Computed values

Formula; Space group; Theory; Average DOS within approximately ±0.2 eV of the Fermi level [states/eV per atom]
tungsten; Cccm, #66; PBEsol; 0.971
MoCu3Zn2; P4/mmm, #123; LDA (VWN); 0.450